DFT results

Q: What does DFT-PBE give for Zn2Cd2Se3Te [Pmm2]?
A: The lowest optical-branch frequency at the BZ center (negative for an imaginary mode) is 37.78 1/cm.

Task: estimate the DFT-PBEsol result for TiPd2Hg [Fm-3m].
Answer: lowest optical-branch frequency at the BZ center (negative for an imaginary mode) 115.0 1/cm